Calculated properties

amorphous InGaZnO4 (cooled at 270 K/ps), O atom (bonded to 1 In, 1 Ga and 1 Zn; 3.38 Å from the defect) at an O vacancy (charge 0; the missing O was bonded to 2 In, 1 Ga and 1 Zn; nearest metals Ga at 1.5 Å, Zn at 2.2 Å, In at 2.3 Å, In at 2.8 Å and Ga at 3.3 Å) by LAK on r²SCAN geometries (remark: such values missed their lab check; a learned potential made the glass) → ¹⁷O quadrupolar coupling constant C_Q 4.83 MHz
amorphous Ga2O3, O atom (bonded to 3 Ga; 2.68 Å from the defect) at interstitial H (charge -1; as a hydroxyl; nearest metals Ga at 2.5 Å, Ga at 2.5 Å, Ga at 2.6 Å, Ga at 2.7 Å and Ga at 2.7 Å) by DFT-r2SCAN (remark: such values missed their lab check; a learned potential made the glass; metals trap two of the electrons, and in HSE06 such forms are almost never as stable as charge +1; includes a lasting rearrangement of the glass) → ¹⁷O quadrupolar coupling constant C_Q 5.47 MHz, electric field gradient asymmetry parameter 0.56
amorphous In-Ga-Zn oxide (In:Ga:Zn = 4:2:3), O atom (bonded to 2 In and 2 Zn; 3.11 Å from the defect) at an O vacancy (charge 0; the missing O was bonded to 3 In and 1 Zn; nearest metals In at 1.7 Å, In at 2.1 Å, Zn at 2.4 Å, In at 2.7 Å and Zn at 3.1 Å) by LAK on r²SCAN geometries (remark: such values missed their lab check; a learned potential made the glass; it may ionize in a larger cell) → ¹⁷O quadrupolar coupling constant C_Q 2.22 MHz
amorphous In-Ga-O with In:Ga = 1:5, O atom (bonded to 3 Ga at 1.86 to 1.93 Å) (the lower in coupling of 2 such), quenched sample no. 1, free of defects by r²SCAN with semicore states (remark: such values missed their lab check; a learned potential made the glass) → ¹⁷O quadrupolar coupling constant C_Q 5.53 MHz
amorphous In-Ga-Zn oxide (In:Ga:Zn = 10:1:1), O atom (bonded to 4 In; 3.58 Å from the defect) at interstitial H (charge -1; as a hydroxyl; nearest metals In at 2.6 Å, In at 2.6 Å, In at 2.6 Å, In at 2.7 Å and In at 3.4 Å) by LAK on r²SCAN geometries (remark: such values missed their lab check; a learned potential made the glass; it may ionize in a larger cell; metals trap two of the electrons, and in HSE06 such forms are almost never as stable as charge +1) → ¹⁷O quadrupolar coupling constant C_Q 3.42 MHz
amorphous In-Ga-O with In:Ga = 1:1, O atom (of a hydroxyl; neighbours Ga at 2.06 Å (which has 5 O), In at 2.25 Å (5 O); H at 0.980 Å; 0.98 Å from the defect) at interstitial H (charge -1; as a hydroxyl; nearest metals Ga at 2.5 Å, In at 2.6 Å, Ga at 2.8 Å, In at 3.2 Å and In at 3.3 Å) by HSE06 on r²SCAN geometries (remark: such values missed their lab check; a learned potential made the glass; metals trap two of the electrons, and in HSE06 such forms are almost never as stable as charge +1) → ¹⁷O quadrupolar coupling constant C_Q -5.12 MHz, electric field gradient asymmetry parameter 0.67
a-In–Ga–Zn–O with cation ratio In:Ga:Zn = 5:1:3, O atom (bonded to 4 In; 2.63 Å from the defect) at interstitial H (charge -1; as H on metal; nearest metals In at 1.9 Å, In at 1.9 Å, In at 2.5 Å, In at 2.8 Å and Zn at 3.3 Å) by LAK on r²SCAN geometries (remark: such values missed their lab check; a learned potential made the glass; usually not the lowest form at this charge) → ¹⁷O quadrupolar coupling constant C_Q -2.10 MHz
a-In–Ga–Zn–O with cation ratio In:Ga:Zn = 1:1:4, O atom (bonded to 1 In and 3 Zn; 3.62 Å from the defect) at interstitial H (charge -1; as a hydroxyl; nearest metals Ga at 2.5 Å, Zn at 2.7 Å, In at 2.8 Å, Ga at 3.4 Å and Zn at 3.6 Å) by HSE06 on r²SCAN geometries (remark: such values missed their lab check; a learned potential made the glass; metals trap two of the electrons, and in HSE06 such forms are almost never as stable as charge +1; includes a lasting rearrangement of the glass) → ¹⁷O quadrupolar coupling constant C_Q 2.46 MHz
a-In–Ga–Zn–O with cation ratio In:Ga:Zn = 1:3:6, O atom (neighbours Zn at 1.88 Å (which has 3 O), Ga at 1.97 Å (4 O), Zn at 2.04 Å (4 O), Zn at 2.07 Å (4 O); 2.38 Å from the defect) at an O vacancy (charge +2; the missing O was bonded to 1 Ga and 3 Zn; nearest metals Ga at 2.1 Å, Zn at 2.4 Å, Zn at 2.4 Å, Zn at 2.6 Å and Zn at 2.9 Å) by HSE06 on r²SCAN geometries (remark: such values missed their lab check; a learned potential made the glass; includes a lasting rearrangement of the glass) → ¹⁷O quadrupolar coupling constant C_Q 1.57 MHz, electric field gradient asymmetry parameter 0.25
amorphous Ga-Zn-O with Ga:Zn = 2:1, O atom (bonded to 2 Ga and 2 Zn; 3.69 Å from the defect) at interstitial H (charge -1; as a hydroxyl; nearest metals Ga at 2.5 Å, Ga at 2.5 Å, Zn at 2.9 Å, Ga at 3.0 Å and Ga at 3.2 Å) by HSE06 on r²SCAN geometries (remark: such values missed their lab check; a learned potential made the glass; metals trap two of the electrons, and in HSE06 such forms are almost never as stable as charge +1; includes a lasting rearrangement of the glass) → ¹⁷O quadrupolar coupling constant C_Q -3.29 MHz
amorphous In-Zn-O with In:Zn = 2:1, O atom (bonded to 4 In; 3.08 Å from the defect) at an O vacancy (charge +2; the missing O was bonded to 3 In; nearest metals In at 2.2 Å, In at 2.4 Å, In at 2.6 Å, In at 3.2 Å and Zn at 3.3 Å) by LAK on r²SCAN geometries (remark: such values missed their lab check; a learned potential made the glass) → ¹⁷O quadrupolar coupling constant C_Q -2.46 MHz
a-In–Ga–Zn–O with cation ratio In:Ga:Zn = 4:1:1, O atom (bonded to 2 In and 2 Ga; 3.67 Å from the defect) at an O vacancy holding one H (charge +1; as H on metal; the missing O was bonded to 3 In and 1 Zn; nearest metals In at 2.0 Å, In at 2.2 Å, Zn at 2.3 Å, In at 2.4 Å and Zn at 3.2 Å) by LAK on r²SCAN geometries (remark: such values missed their lab check; a learned potential made the glass) → ¹⁷O quadrupolar coupling constant C_Q 3.49 MHz
a-In–Ga–Zn–O with cation ratio In:Ga:Zn = 3:1:1, O atom (bonded to 4 In at 2.15 to 2.23 Å), quenched sample no. 4, free of defects by LAK on r²SCAN geometries (remark: such values missed their lab check; a learned potential made the glass) → ¹⁷O quadrupolar coupling constant C_Q 1.83 MHz
amorphous In-Zn-O with In:Zn = 1:1, O atom (bonded to 3 In and 1 Zn; 3.02 Å from the defect) at interstitial H (charge -1; as H on metal; nearest metals Zn at 1.6 Å, In at 2.1 Å, In at 2.3 Å, Zn at 2.6 Å and Zn at 3.1 Å) by HSE06 on r²SCAN geometries (remark: such values missed their lab check; a learned potential made the glass; usually not the lowest form at this charge; includes a lasting rearrangement of the glass) → ¹⁷O quadrupolar coupling constant C_Q 2.06 MHz
a-In–Ga–Zn–O with cation ratio In:Ga:Zn = 5:1:6, O atom (bonded to 1 In and 3 Zn at 1.92 to 2.12 Å), quenched sample no. 3, free of defects by LAK on r²SCAN geometries (remark: such values missed their lab check; a learned potential made the glass) → ¹⁷O quadrupolar coupling constant C_Q -2.42 MHz
a-In–Ga–Zn–O with cation ratio In:Ga:Zn = 1:3:2, O atom (bonded to 2 Ga and 1 Zn at 1.82 to 2.11 Å), quenched sample no. 2, free of defects by LAK on r²SCAN geometries (remark: such values missed their lab check; a learned potential made the glass) → ¹⁷O quadrupolar coupling constant C_Q 5.52 MHz
amorphous Ga-Zn-O with Ga:Zn = 1:2, O atom (bonded to 4 Zn; 3.93 Å from the defect) at interstitial H (charge +1; as a hydroxyl; nearest metals Zn at 2.5 Å, Zn at 2.7 Å, Zn at 2.8 Å, Ga at 2.8 Å and Ga at 3.1 Å) by LAK on r²SCAN geometries (remark: such values missed their lab check; a learned potential made the glass; includes a lasting rearrangement of the glass) → ¹⁷O quadrupolar coupling constant C_Q 3.04 MHz
a-In–Ga–Zn–O with cation ratio In:Ga:Zn = 1:1:2, O atom (bonded to 4 Zn; 2.43 Å from the defect) at an O vacancy (charge +2; the missing O was bonded to 1 In, 1 Ga and 2 Zn; nearest metals Zn at 1.8 Å, In at 2.3 Å, Zn at 2.5 Å, Zn at 3.0 Å and Ga at 3.1 Å) by HSE06 on r²SCAN geometries (remark: such values missed their lab check; a learned potential made the glass; includes a lasting rearrangement of the glass) → ¹⁷O quadrupolar coupling constant C_Q 2.86 MHz
a-In–Ga–Zn–O with cation ratio In:Ga:Zn = 2:2:1, O atom (bonded to 2 In and 2 Ga at 1.86 to 2.23 Å), quenched sample no. 7, free of defects by HSE06 on r²SCAN geometries (remark: such values missed their lab check; a learned potential made the glass) → ¹⁷O quadrupolar coupling constant C_Q -2.43 MHz
In2O3 (amorphous), O atom (bonded to 4 In at 2.08 to 2.41 Å), quenched sample no. 1, free of defects by LAK on r²SCAN geometries (remark: such values missed their lab check; a learned potential made the glass) → ¹⁷O quadrupolar coupling constant C_Q 1.52 MHz
amorphous Ga-Zn-O with Ga:Zn = 5:1, O atom (bonded to 3 Ga; to 2 Ga without the defect; 2.62 Å from the defect) at an O vacancy holding one H (charge +1; as H on metal; the missing O was bonded to 3 Ga; nearest metals Ga at 1.8 Å, Ga at 2.0 Å, Ga at 2.0 Å, Zn at 3.2 Å and Ga at 3.4 Å) by DFT-r2SCAN (remark: such values missed their lab check; a learned potential made the glass; includes a lasting rearrangement of the glass) → ¹⁷O quadrupolar coupling constant C_Q 5.22 MHz, electric field gradient asymmetry parameter 0.21
a-In–Ga–Zn–O with cation ratio In:Ga:Zn = 1:4:1, O atom (bonded to 4 Ga at 1.93 to 2.16 Å), quenched sample no. 2, free of defects by DFT-r2SCAN (remark: such values missed their lab check; a learned potential made the glass) → ¹⁷O quadrupolar coupling constant C_Q -2.89 MHz, electric field gradient asymmetry parameter 0.18
a-In–Ga–Zn–O with cation ratio In:Ga:Zn = 2:1:3, O atom (bonded to 2 In and 2 Zn; 3.63 Å from the defect) at an O vacancy (charge +2; the missing O was bonded to 1 In, 1 Ga and 2 Zn; nearest metals Zn at 2.1 Å, Zn at 2.2 Å, In at 2.4 Å, Ga at 2.5 Å and In at 3.0 Å) by HSE06 on r²SCAN geometries (remark: such values missed their lab check; a learned potential made the glass) → ¹⁷O quadrupolar coupling constant C_Q -3.42 MHz
amorphous Ga-Zn-O with Ga:Zn = 1:1, O atom (bonded to 2 Ga and 1 Zn; 3.32 Å from the defect) at an O vacancy (charge 0; the missing O was bonded to 1 Ga and 3 Zn; nearest metals Zn at 1.5 Å, Ga at 1.7 Å, Zn at 1.8 Å, Zn at 2.5 Å and Ga at 3.3 Å) by DFT-r2SCAN (remark: such values missed their lab check; a learned potential made the glass; the sign means little, as η is near 1) → ¹⁷O quadrupolar coupling constant C_Q 4.65 MHz, electric field gradient asymmetry parameter 0.99
amorphous In-Zn oxide (In:Zn = 1:3), O atom (bonded to 1 In and 3 Zn; to 1 In and 4 Zn without the defect; 3.22 Å from the defect) at an O vacancy (charge +2; the missing O was bonded to 2 In and 2 Zn; nearest metals In at 1.6 Å, Zn at 2.8 Å, In at 2.8 Å, Zn at 3.2 Å and Zn at 3.2 Å) by LAK on r²SCAN geometries (remark: such values missed their lab check; a learned potential made the glass; includes a lasting rearrangement of the glass) → ¹⁷O quadrupolar coupling constant C_Q -2.09 MHz